Calculated properties

BaZnAlSi2 in I-4m2, (100) surface, 4.4 Å film; DFT (PBEsol); electronic density of states near the Fermi level (within about 0.2 eV) 0.756 states/eV per atom
Pd2AsTe in P-6m2, (11-20) surface, 4.0 Å film; WC (remark: doubtful); electronic density of states near the Fermi level (within about 0.2 eV) 0.741 states/eV per atom
tetragonal WSi(101) surface in P4/nmm, #129, 11.0 Å film; r2SCAN meta-GGA; electronic density of states near the Fermi level (within about 0.2 eV) 0.305 states/eV per atom
orthorhombic V2FeGa(110) surface in Ama2, #40, 7.5 Å film; r2SCAN meta-GGA; electronic density of states near the Fermi level (within about 0.2 eV) 0.790 states/eV per atom
trigonal RhCo3Pt2(10-10) surface in P-3m1, #164, 9.2 Å film; DFT (PBEsol); electronic density of states near the Fermi level (within about 0.2 eV) 1.194 states/eV per atom; near-E_F spin polarization -54.30 %; maximum local spin moment 2.040 μ_B
rhombohedral HfTa2Nb2(10-11) surface in R-3m, #166, 11.7 Å film; WC; electronic density of states near the Fermi level (within about 0.2 eV) 1.476 states/eV per atom
Ti2ZnAl3 in Cmmm, (100) surface, 5.8 Å film; DFT-LDA; electronic density of states near the Fermi level (within about 0.2 eV) 0.818 states/eV per atom
orthorhombic BaNiGe(100) surface in Pnma, #62, 11.7 Å film; optB88-vdW; electronic density of states near the Fermi level (within about 0.2 eV) 0.796 states/eV per atom
FeB-type zirconium monosilicide(110) surface, 5.0 Å film; SG4; electronic density of states near the Fermi level (within about 0.2 eV) 0.549 states/eV per atom
monoclinic NiGeP3(010) surface in Cc, #9, 5.3 Å film; r2SCAN meta-GGA; electronic density of states near the Fermi level (within about 0.2 eV) 0.530 states/eV per atom
orthorhombic Hf5Zn(010) surface in Cmmm, #65, 6.5 Å film; EV93; electronic density of states near the Fermi level (within about 0.2 eV) 1.894 states/eV per atom
CaIr2RhAl4 in R-3m, (10-10) surface, 4.9 Å film; HSE06 hybrid DFT; electronic density of states near the Fermi level (within about 0.2 eV) 0.392 states/eV per atom
orthorhombic Ba3LaO4(110) surface in Pmn2_1, #31, 11.5 Å film; optPBE-vdW; electronic density of states near the Fermi level (within about 0.2 eV) 0.395 states/eV per atom
CaMgIn in P4/nmm, (100) surface, 4.4 Å film; HSE06 hybrid DFT; electronic density of states near the Fermi level (within about 0.2 eV) 0.606 states/eV per atom
monoclinic ZrVSe4 in P2/m, #10; TM; electronic density of states near the Fermi level (within about 0.2 eV) 0.430 states/eV per atom; near-E_F spin polarization 70.78 %; maximum local spin moment 1.321 μ_B
tetragonal TiAlN(100) surface in I-4m2, #119, 8.3 Å film; r2SCAN meta-GGA; electronic density of states near the Fermi level (within about 0.2 eV) 0.572 states/eV per atom
orthorhombic MgZr3 in Pmmn, #59; r²SCAN+SOC; electronic density of states near the Fermi level (within about 0.2 eV) 0.906 states/eV per atom
hexagonal scandium monosulphide (ScS) in P6_3/mmc, #194, (10-10) slab, 6.1 Å film; rev-vdW-DF2; electronic density of states near the Fermi level (within about 0.2 eV) 0.555 states/eV per atom
orthorhombic LaPtAl(001) surface in Pnma, #62, 15.6 Å film; r2SCAN meta-GGA; electronic density of states near the Fermi level (within about 0.2 eV) 0.681 states/eV per atom
Rh2Pt in I4/mmm, (101) surface, 10.5 Å film; LDA (VWN); electronic density of states near the Fermi level (within about 0.2 eV) 1.611 states/eV per atom
YZr4Ru5 in P4/mmm, (101) surface, 9.6 Å film; HSE06 hybrid DFT; electronic density of states near the Fermi level (within about 0.2 eV) 0.290 states/eV per atom
monoclinic Y6C2PS3(010) surface in C2/m, #12, 11.3 Å film; HSE12; electronic density of states near the Fermi level (within about 0.2 eV) 0.366 states/eV per atom
MnFeS2 in P-4m2, sheet, 2 layers; HSE06+D3(BJ); electronic density of states near the Fermi level (within about 0.2 eV) 0.338 states/eV per atom; near-E_F spin polarization 98.70 %; maximum local spin moment 3.920 μ_B
tetragonal PrCu2Sn2 in P4/nmm, #129; DFT (PBEsol); electronic density of states near the Fermi level (within about 0.2 eV) 1.883 states/eV per atom; near-E_F spin polarization 79.69 %; maximum local spin moment 2.138 μ_B
tetragonal Ti3Mo2Pt in P4/mmm, #123; HISS; electronic density of states near the Fermi level (within about 0.2 eV) 0.771 states/eV per atom
tetragonal LaIrRhAs2(100) surface in P4/nmm, #129, 4.3 Å film; r2SCAN meta-GGA; electronic density of states near the Fermi level (within about 0.2 eV) 0.427 states/eV per atom
orthorhombic ScNb2B4(010) surface in Immm, #71, 5.0 Å film; r2SCAN meta-GGA; electronic density of states near the Fermi level (within about 0.2 eV) 0.736 states/eV per atom
Y3Cu2 in Cmmm, (100) surface, 6.6 Å film; HSE06 hybrid DFT; electronic density of states near the Fermi level (within about 0.2 eV) 0.815 states/eV per atom
tetragonal Sc5IrZn4(110) surface in P4/mmm, #123, 9.3 Å film; r2SCAN meta-GGA; electronic density of states near the Fermi level (within about 0.2 eV) 0.844 states/eV per atom
cubic Li2PtAl(110) surface in F-43m, #216, 8.5 Å film; HSE06 hybrid DFT; electronic density of states near the Fermi level (within about 0.2 eV) 0.304 states/eV per atom
tetragonal La5AgIn4(110) surface in P4/mmm, #123, 10.4 Å film; r²SCAN+SOC; electronic density of states near the Fermi level (within about 0.2 eV) 0.858 states/eV per atom
LaMnTiGe2 in I-4m2, (100) surface, 8.1 Å film; DFT (PBEsol) (remark: doubtful); electronic density of states near the Fermi level (within about 0.2 eV) 0.777 states/eV per atom; near-E_F spin polarization -15.39 %; maximum local spin moment 2.873 μ_B